Computed values

PBEsol ΔSCF on r2SCAN geometries predicts that the C–Ca complex (CO–CaHf) in m-hafnium oxide (charge +2, on the O site with 3 Hf at 2.04 to 2.14 Å, atom: Ca with 6 O at 2.19 to 2.35 Å and 1 C at 2.52 Å, part of the defect) (remark: such values missed their lab check, which had only other elements) has a Ca 2p binding energy minus that of calcium substituting for hafnium in charge state -2 of 1.22 eV.
PBEsol ΔSCF on r2SCAN geometries predicts that the B–Ca complex (BGa–CaGa) in gallium nitride (charge -1, atom: Ca with 5 N at 2.22 to 2.89 Å, part of the defect) (remark: such values missed their lab check, which had only other elements) has a Ca 2p binding energy minus that of calcium substituting for gallium in charge state -1 of 0.38 eV.
PBEsol ΔSCF on r2SCAN geometries predicts that the Na–vacancy complex (NaCa–VF) in cubic calcium fluoride (charge 0, atom: Ca with 7 F at 2.27 to 2.33 Å, 2.5 Å from the defect) (remark: such values missed their lab check, which had only other elements) has a change in calcium 2p binding energy from its perfect-crystal value of -0.01 eV.